crystal  symmetry  theory  remark  spin-summed Fermi surface area [Å⁻²]  Fermi velocity averaged over the Fermi surface [×10⁵ m/s]  Fermi-level DOS per atom [states/(eV atom)]
Nb3B4  Immm  HSE06  not checked against measurements  28.6  8.21  0.239
YCoSi2  Cmcm  LAK  not checked against measurements  23.8  5.80  0.421
Pd2In  Pnma  RPBE  not checked against measurements  22.4  6.59  0.449